First-principles data

formula & space group & case & method & remark & result & measured \\
\hline
BiSb$_{3}$S$_{3}$Te$_{3}$ & Cm & - & rev-vdW-DF2 & - & formation enthalpy -0.28 eV/atom & - \\
ε-gallium monoselenide & - & two-dimensional crystal, layer count 1 & r2SCAN+D3(BJ) & - & electron affinity (EA) 3.59 eV & GaSe (phase not stated): electron affinity 3.35 eV \\
YZnSiN$_{3}$ & Cc & - & r2SCAN meta-GGA & - & conduction-band effective mass 0.64 m₀ & - \\
zinc blende ZnTe(110) & - & film thickness 8.7 Å & DFT (PBE) & - & electron affinity (EA) 3.47 eV & ZnTe (F-43m): electron affinity 3.5 eV (approximate value) \\
BaPtSi3 & I4mm & neutral C interstitial, 25-atom cell & DFT (PBEsol) & - & DOS within ~0.4 eV of E$_{F}$ 0.331 states/eV per atom & - \\
Hf$_{4}$ZrTiN$_{6}$ & Cm & Nb$_{\mathrm{Hf}}$ defect (site 1 of 4), 12.5% Nb-doped & r2SCAN meta-GGA & - & unit-cell edge length a 16.40 Å; b 3.172 Å; c 5.502 Å; average distance from the dopant site to its 6 nearest neighbors 2.269 Å; relative change in mean atomic volume -0.579 % & - \\
Sr$_{2}$GaAl$_{2}$Ge & Pmm2 & - & DFT (PBEsol) & - & unit-cell edge length a 4.347 Å; b 4.704 Å; c 7.516 Å & - \\
CuScAsCl & R3m & sheet, 3 layers & DFT-LDA & doubtful & WF 3.87 eV & - \\
FeCoSi4 & R-3m & (11-20) surface, 3.8 Å film & DFT (PBEsol) & doubtful & DOS within ~0.2 eV of E$_{F}$ 0.778 states/eV per atom & - \\
CaGa2 & P63/mmc & (10-10) surface, 15.3 Å film & DFT (PBEsol) & - & γ$_{surf}$ 1.46 J/m² & - \\
CoNiCuAl$_{3}$(010) & Amm2 & film thickness 6.1 Å & DFT (PBEsol) & - & DOS within ~0.2 eV of E$_{F}$ 0.484 states/eV per atom & - \\
HfZrGe$_{2}$O$_{8}$ & I$\bar{4}$ & Si$_{\mathrm{Ge}}$ defect (site 2 of 2), 1 of 4 replaced & HSE06@PBE & - & calculated largest energy gap near the Fermi level 5.969 eV; calculated electronic gap between occupied and empty levels 5.969 eV & - \\
BeHg2Zn & P21 & (001) surface, 6.3 Å film & DFT (PBEsol) & - & γ$_{surf}$ 0.48 J/m² & - \\
PdCs2I6 & I4/mmm, tetragonal & (100) surface plane, 17.7 Å film & r2SCAN meta-GGA & - & electron affinity (EA) 5.49 eV & - \\
Hf$_{3}$Ti$_{2}$SiC$_{6}$ & P31m & - & DFT (PBE) & doubtful: it includes the strain energy of another functional's geometry & formation enthalpy -0.44 eV/atom & - \\
NbW$_{3}$Se$_{8}$ & P$\bar{6}$m2 & - & GFN1-xTB (tight binding) & - & DOS within ~0.4 eV of E$_{F}$ 0.320 states/eV per atom & - \\